Simulation summary

Within TASK on r2SCAN geometries, β-Ga2O3:Br (C2/m) with [Br] = 1.6×10²¹ cm⁻³ (2.78% of the O sites) (neutral-dopant supercell, site adjacent to 3 Ga atoms (1 on tetrahedral sites), cell held at the pristine r2SCAN lattice, spin-orbit coupling omitted) (remark: not checked against measurements) is found to have a SW of the 2nd-lowest VBM sublevel of 8 %.